Crystal & Space group & Functional & Density of states within about 0.4 eV of the Fermi level [states/eV per atom] \\
\hline
cubic perovskite SrNbO3 & Pm-3m & DFT (PBE) & 0.251 \\